DFT results

adsorbate-free Mo (110) facet, Cl atom (bonded to Ti, and to Mo of the surface; one of 2 alike) of intact adsorbed TiCl4, adsorbate coverage of 0.89 per nm²; r²SCAN ΔSCF on r²SCAN+rVV10 geometries (remark: not checked against measurements; partly dissociated, with a bond stretched by over 18%; at best metastable, as a reacted form is lower); Cl 2p3/2 core-electron binding energy shift (ΔCEBE) relative to Cl bound to Ti in an isolated TiCl4 molecule once the adsorbate-free substrate's work function is added -2.47 eV; Cl 2p3/2 BE shift, initial-state part (adsorbate-free surface WF added, reference: Cl bonded to Ti in gas-phase TiCl4) -0.09 eV; final-state component ΔE_final of the Cl 2p3/2 shift from Cl bonded to Ti in TiCl4 gas, after addition of the work function of the surface without adsorbate -2.38 eV
am-SiO2 with a surface OH concentration of 4.1 per nm², Cl atom (in AlCl2; bonded to Al) of the adsorbed product of the step O-H* + AlCl3 → O-AlCl2* + HCl, adsorbate coverage of 0.69 per nm²; HSE06 ΔSCF on r²SCAN+rVV10 geometries (remark: not checked against measurements; one small patch, and a learned potential made the glass; the surface is metastable, as it has a lower form; the product may have lower forms); ΔE_B(Cl 2p3/2) relative to Al-bonded Cl in AlCl3 gas -1.72 eV